Computed values

MACE-MPA-0 (machine-learned potential) gives ZrWTi2 (No. 225) an E_f of 0.13 eV/atom. MACE-MPA-0 (machine-learned potential) gives Zr2NbRh (No. 123) an E_f of -0.40 eV/atom. HSE06 gives AlZr3Ti2 (P4/mmm) an E_f of -0.08 eV/atom. LDA predicts that HfZrVN3 (P3m1) (remark: not the ground state; doubtful: it includes the strain energy of another functional's geometry) has an E_f of -1.86 eV/atom. rMS-RPBEl predicts that Mg3SnO (No. 221) has an E_f of -1.01 eV/atom. AM05 gives TiIrRuGe (No. 119) (remark: doubtful: it includes the strain energy of another functional's geometry) an E_f of -0.63 eV/atom. PET-OMAD-S (machine-learned potential) predicts that Ti5Ge (No. 65) has an E_f of -0.30 eV/atom. HSE06 predicts that HfZrMoRh (P4mm) has an E_f of -0.55 eV/atom.